DFT results

| Formula | Space group | Case | Method | Remark | Result |
|---|---|---|---|---|---|
| L12 CrPd3 | - | -1.5% [001] uniaxial strain, lateral dimensions fixed | r²SCAN | - | density of states within about 0.4 eV of the Fermi level 1.090 states/eV per atom; highest zone-centre vibration of the computed cell 250.3 cm⁻¹; largest spin moment on one atom 3.540 μB; energy relative to the unstrained cell 2.220 meV/atom; uniaxial stress, positive in tension -3.351 GPa |
| Cu3SbTe3S | R3m | - | HSE | - | density of states within about 0.4 eV of the Fermi level 0.230 states/eV per atom; energy of mixing from Cu3SbS4 and Cu3SbTe4 in the P-43m structure 32.48 meV/atom |
| Sc6In4AlGa | I4/mmm | - | r²SCAN | - | density of states within about 0.4 eV of the Fermi level 0.770 states/eV per atom; highest zone-centre vibration of the computed cell 301.9 cm⁻¹; energy of mixing from Sc3In2Al and Sc3In2Ga in the P4/mmm structure 3.918 meV/atom |
| V3Mo3Al2C4 | P-3m1 | - | GGA-PBEsol | - | density of states within about 0.4 eV of the Fermi level 0.676 states/eV per atom; shear modulus (Hill average) 134.6 GPa; Young's modulus (Hill average) 334.5 GPa; elastic constant C11 383.3 GPa; elastic constant C12 106.0 GPa; elastic constant C13 150.7 GPa |
| Sc3BiSbTe | C2/c | - | HSE | - | density of states within about 0.4 eV of the Fermi level 0.360 states/eV per atom; energy of mixing from Sc3Sb2Te and Sc3Bi2Te in the Immm structure 0.184 meV/atom |
| Ag4Br2I5Cl | Cm | - | rVV10 | - | density of states within about 0.4 eV of the Fermi level 0.597 states/eV per atom; shear modulus (Hill average) 6.77 GPa; Young's modulus (Hill average) 18.46 GPa; highest zone-centre vibration of the computed cell 198.8 cm⁻¹; energy of mixing from Ag2BrCl3 and Ag2BrI3 in the Pm structure -5.150 meV/atom; Poisson's ratio (Hill average) 0.363 |
| CaLa2Pt3 | P4/mmm | - | HISS | - | density of states within about 0.4 eV of the Fermi level 0.409 states/eV per atom |
| HfZr3W4N4 | I4mm | - | r²SCAN | - | density of states within about 0.4 eV of the Fermi level 0.399 states/eV per atom |
| AlAu | P-3m1 | (2,2) superlattice | HSE | - | density of states within about 0.4 eV of the Fermi level 0.279 states/eV per atom |
| RhAu | Fddd | - | r²SCAN | - | density of states within about 0.4 eV of the Fermi level 0.832 states/eV per atom; spin polarisation near the Fermi level -37.00 %; largest spin moment on one atom 1.039 μB |
| Ti2CoGa3 | P4/mmm | - | r²SCAN | - | density of states within about 0.4 eV of the Fermi level 0.618 states/eV per atom; spin polarisation near the Fermi level -9.49 %; highest zone-centre vibration of the computed cell 303.1 cm⁻¹; largest spin moment on one atom 0.768 μB |
| HfTaSi | P4/nmm | - | r²SCAN-L | - | density of states within about 0.4 eV of the Fermi level 0.419 states/eV per atom |
| Y8Si5C | I-4 | +2.4% (001) biaxial strain, out-of-plane dimension fixed | HSE | - | density of states within about 0.4 eV of the Fermi level 0.271 states/eV per atom; energy relative to the unstrained cell 15.09 meV/atom; mean in-plane stress, positive in tension 4.044 GPa |
| V2TaCrNb2C6 | C2 | - | r²SCAN | not the ground state; doubtful | density of states within about 0.4 eV of the Fermi level 0.410 states/eV per atom; spin polarisation near the Fermi level 9.26 %; largest spin moment on one atom 2.235 μB |
| Ti3Nb3Al2C4 | P-3m1 | - | TM | - | density of states within about 0.4 eV of the Fermi level 0.311 states/eV per atom |
| HfVS2Se2 | P2/m | - | rVV10 | - | density of states within about 0.4 eV of the Fermi level 0.542 states/eV per atom; spin polarisation near the Fermi level 72.11 %; highest zone-centre vibration of the computed cell 296.3 cm⁻¹; largest spin moment on one atom 1.152 μB |
| Ta3TiC2 | P-3m1 | - | r²SCAN | - | density of states within about 0.4 eV of the Fermi level 0.531 states/eV per atom; highest zone-centre vibration of the computed cell 698.0 cm⁻¹; energy of mixing from Ti2C and Ta2C in the P-3m1 structure -4.272 meV/atom |
| HfZrGe2 | Pm | - | LDA | - | density of states within about 0.4 eV of the Fermi level 0.380 states/eV per atom |
| WNi4 | I4/m | - | rVV10 | - | density of states within about 0.4 eV of the Fermi level 1.008 states/eV per atom |
| TaTi2Si3C6 | P3m1 | - | GGA-PBEsol | doubtful: the average over energy may be far from the value at the Fermi level itself, and can even change the other way | density of states within about 0.4 eV of the Fermi level 0.266 states/eV per atom |
| La4Pd3O8 | I4/mmm | +0.8% biaxial strain in the (001) plane | TM | - | density of states within about 0.4 eV of the Fermi level 0.156 states/eV per atom |
| Ti3NbRu | R3m | - | r²SCAN | - | density of states within about 0.4 eV of the Fermi level 1.014 states/eV per atom; highest zone-centre vibration of the computed cell 251.4 cm⁻¹; energy of mixing from Ti4Ru and Nb4Ru in the R-3m structure 3.017 meV/atom |
| Ni2PbO4 | Fd-3m | - | GGA-PBEsol | - | density of states within about 0.4 eV of the Fermi level 0.521 states/eV per atom; spin polarisation near the Fermi level 41.39 %; largest spin moment on one atom 0.862 μB |
| Sc2ZnAl3 | P6_3/mmc | - | WC | - | density of states within about 0.4 eV of the Fermi level 0.705 states/eV per atom |